DFT results

crystal	space group	system	functional	remark	result
Sc2InGaN4	Ima2	at 2.5 GPa	PET-MAD-S 1.6+D3(BJ) (machine-learned potential)	-	average volume per atom 13.6 Å^3/atom
Li	Fm-3m	-	HSE03	-	electronic DOS in a window of about ±0.2 eV centered on the Fermi energy 0.443 states/eV per atom; mean Fermi velocity ⟨vF⟩ 9.015 10⁵ m/s; structural energy difference ΔE relative to the bcc phase -6.48 meV per atom
Pb2Mg2SSe3	P4mm	(110) biaxial strain, ε = -1.5%	M06-SX	-	calculated minimum direct band gap 1.654 eV
In2Ga3AlAs6	P1	C2-type order, 43% pairs of dissimilar atoms	GGA-PBEsol	-	ΔE relative to the C222 configuration -1.238 meV per atom
Pd5PbGe	P4/mmm	-	r2SCAN meta-GGA	-	average volume per atom 16.6 Å^3/atom
BaCuCrAs2	I-4m2	parallel spins	r2SCAN meta-GGA	-	magnetic moment per atom 0.60 μ_B/atom
W2CoAg	Pmm2	at 2 GPa	r2SCAN meta-GGA	-	electronic DOS in a window of about ±0.2 eV centered on the Fermi energy 0.768 states/eV per atom; mean Fermi velocity ⟨vF⟩ 3.399 10⁵ m/s
Sc8C2N2Se3S	C2/m	-4.5% biaxial strain in the (001) plane, other dimensions held	SevenNet-l3i5 (machine-learned potential)	-	strain energy per atom 58.62 meV per atom; average in-plane stress (tensile positive) -14.53 GPa
KAuCdS2	P2/c	+1% axial strain in the [100] direction	r2SCAN meta-GGA	-	average volume per atom 26.3 Å^3/atom
AgBC4PN3	R3m	+2.4% axial strain in the [11-20] direction	vdW-DF3-opt1	doubtful	harmonic average of the effective mass of holes over crystal directions 2.419 m₀
H4SnNI3	R3	-	r2SCAN meta-GGA	-	average volume per atom 27.7 Å^3/atom
Ba2BiTaO6	C2/m	-4.5% uniaxial deformation along [010], cell otherwise fixed	HSE06 hybrid DFT	-	average nearest-neighbor distance ⟨dNN⟩ 2.141 Å; minimum first-shell coordination distance d_min of Ta 1.966 Å; longest Ta–neighbour distance in the first coordination sphere 1.996 Å